{"compound": "adsorbate-free Mo (110) facet", "system": "surface Mo atom (bonded to 10 Mo, and to S of the adsorbate; level with the adsorbate-free surface's top heavy atom; one of 2 alike) beside intact adsorbed PhSH, 0.89 nm⁻² coverage", "method": "RPBE ΔSCF on r²SCAN+rVV10 geometries", "remark": "its lab check passed, but had no case like this; at best metastable, as a reacted form is lower", "Mo 3d5/2 core-electron binding energy (CEBE) from EF on a scale anchored to one measured line [eV]": 227.67, "Mo 3d5/2 chemical shift referenced to the substrate's own Mo 3d5/2 line [eV]": -0.23}